First-principles data

Crystal, Case, Theory, Density of states within about 0.2 eV of the Fermi level [states/eV per atom]
half-Heusler TiNiSb, "(110) face, 8.3 Å film", HISS, 0.334